Compound, Case, Functional, Remark, Result
"alpha-cristobalite SiO2 (101) surface, single silanol coverage 4.9 /nm²", "reaction O-Mn(iPr-amd)* + N2H4 → O-Mn(NHNH2)* + HiPr-amd (co-reactant's ligand exchange; following O-H* + Mn(iPr-amd)2 → O-Mn(iPr-amd)* + HiPr-amd; the grafted Mn is bonded to one O and one OH of the surface; iPr-amd = N,N'-diisopropylacetamidinato), slab model with a 1.63 nm² lateral cell", transition-state theory on RPBE//r2SCAN+rVV10, r2SCAN+rVV10 missed its lab check on barriers; a barrierless path may exist; a lower path may exist; the products lie above the transition state, "lg(r/s⁻¹) per free surface site, gas → TS, 1 Torr, 200 °C 2.4; lg(r/s⁻¹) per free surface site, gas → TS, 1 Torr, 300 °C 2.1; lg(r/s⁻¹) per free surface site, gas → TS, 1 Torr, 400 °C 1.9; log₁₀ of the first-order rate constant for reaction from the adsorbed state, in s⁻¹, at 100 °C 8.6; log₁₀ of the first-order rate constant for reaction from the adsorbed state, in s⁻¹, at 200 °C 9.5; log₁₀ of the first-order rate constant for reaction from the adsorbed state, in s⁻¹, at 300 °C 10.0"
otherwise H-saturated Ge(110), "reaction BCl3(g) → BCl2* + Cl* (dissociative adsorption) at two bonded surface atoms (bare Ge and bare Ge), slab model with a 1.36 nm² lateral cell", transition-state theory on rev-vdW-DF2//r2SCAN+rVV10, r2SCAN+rVV10 missed its lab check on barriers; a barrierless path may exist, "lg(r/s⁻¹) per free surface site, gas → TS, 1 Torr, 300 °C 3.3; lg(r/s⁻¹) per free surface site, gas → TS, 1 Torr, 400 °C 3.1; lg(r/s⁻¹) per free surface site, gas → TS, 1 Torr, 500 °C 3.0; log₁₀ of the first-order rate constant for reaction from the adsorbed state, in s⁻¹, at 300 °C 11.5; log₁₀ of the first-order rate constant for reaction from the adsorbed state, in s⁻¹, at 400 °C 11.5; log₁₀ of the first-order rate constant for reaction from the adsorbed state, in s⁻¹, at 500 °C 11.6"